{"compound": "Ga2AlSb3", "space_group": "P63mc", "method": "B3PW91", "computed band-gap energy [eV]": 1.25}
{"compound": "TiMo2S5Se", "space_group": "P3m1", "method": "HSE06+D3(BJ)", "computed band-gap energy [eV]": 0.00}